Computed values

DFT-PBEsol predicts that TiVGe2Si2 [C2, no. 5] has a resistivity at 300 K of 16.4 μΩ cm.
optB88-vdW predicts that Ag2GaBTeSe3 [P1] (remark: doubtful: it includes the strain energy of another functional's geometry) has an energy of mixing from Ag2GaBSe4 and Ag2GaBTe4 in the I-4 structure of 5.179 meV/atom.
r2SCAN+rVV10 predicts that LiBa2TiO6 [Fm-3m] (remark: doubtful: a missing or small moment may come from starting with too little spin, or none) has a net moment of 0.00 μB per atom.
DD-r2SCANH+SOC predicts that Ti4Pt4In2BiSb [I-4, no. 82] has a calculated smallest direct gap of 1.058 eV.
HISS gives TiW [I4/mmm, no. 139] a density of states within about 0.2 eV of the Fermi level of 0.992 states/eV per atom.
DFT-HSE06 predicts that Ga3NP2 [Pmm2, no. 25] has a calculated smallest direct gap of 0.261 eV.
PET-OMAD-S (machine-learned potential) predicts that La2YFe3Si6 [C2/m] (remark: without LO-TO splitting) has a top optical phonon of 390 cm⁻¹.
SevenNet-0 (machine-learned potential) predicts that Na2Cu2ZrS4 [C2/m, no. 12] has an energy of formation of -1.03 eV per atom.
LDA (VWN) predicts that Hf2WAl3 [R-3m, no. 166] (+3% [0001] uniaxial strain, lateral dimensions fixed) has a density of states within about 0.2 eV of the Fermi level of 0.681 states/eV per atom.
PET-OMat-S (machine-learned potential) gives GaAl2N3 [P-3m1, no. 164] (under 4 GPa pressure) a mean lattice thermal conductivity at 300 K of 17.74 W/(m K), a lattice thermal conductivity across the c axis at 300 K of 18.99 W/(m K), a lattice thermal conductivity along the c axis at 300 K of 15.24 W/(m K) and a mean lattice thermal conductivity at 300 K with a single isotope of each element of 17.86 W/(m K).
DFT-PBEsol predicts that Ta2V3Cr [R-3m] has an energy of formation of -0.16 eV per atom.
r2SCANh predicts that Mg3Zn3S2Se2Te2 [P1] (remark: doubtful: it includes the strain energy of another functional's geometry) has an energy of mixing from Zn3SSeTe and Mg3SSeTe in the Cm structure of 30.95 meV/atom.